Calculated properties

[DFT (r2SCAN)] Ag₃₅La [P6̄m2]: E_f = 0.0 eV atom⁻¹
[DFT (r2SCAN)] Hf₅N₃Si [P6₃mc]: magnetization M = 0.0 μB per atom
[r2SCAN+rVV10] Cl₃KSn [Pna2₁], (112) face: surface energy γ = 0.2 J/m2
[DFT (r2SCAN)] O₁₂Sc₅Tl₃ [R3̄]: E_f = -2.7 eV atom⁻¹
[r2SCAN+rVV10] GeO₆Pa₂ [Cc]: E_f = -3.2 eV atom⁻¹
[DFT (r2SCAN)] Nb₂S₃ [P6̄m2], (0001) face: surface energy γ = 0.0 J/m2
[DFT (r2SCAN)] FLiO₉W₃ [Cc]: magnetization M = 0.0 μB per atom
[DFT (r2SCAN)] CdGe₁₁Sc₁₆ [P4̄] (remark: the magnetic order is undecided): largest atom-resolved magnetic moment = 0.10 μB, magnetization = 0.03 T, abs((N_↑ − N_↓)/(N_↑ + N_↓)) at EF = 42 %
[DFT (r2SCAN)] K₇Na [Fm3̄m], (100) face: surface energy γ = 0.1 J/m2
[DFT-PBEsol] AcNi2As2 [Pnma], (101) surface, no spin: surface energy γ = 1.1 J/m2
[DFT (r2SCAN)] Cd₃O₅Si [P4₂/mcm]: bulk modulus B = 137 GPa
[r2SCAN+rVV10, against HSE06's band edges] AlCdP₃Si [P2₁], point defect Ag_Cd: silver acceptor depth relative to the valence band edge = 0.53 eV, energy separation between the deepest defect level and the nearest band edge = 0.53 eV
[r2SCAN+rVV10] PbSc4S3 [I4/mmm]: magnetization M = 0.0 μB per atom
[hybrid DFT (HSE06)] Lu₂O₈PbU [I4̄m2]: cell volume per atom = 12 Å^3/atom
[DFT-PBEsol] In₂Nb₅Te₂ [I4/mmm]: E_f = -0.2 eV atom⁻¹
[DFT (r2SCAN)] Ni₇P₂Ta [I4/mmm]: cell volume per atom = 12 Å^3/atom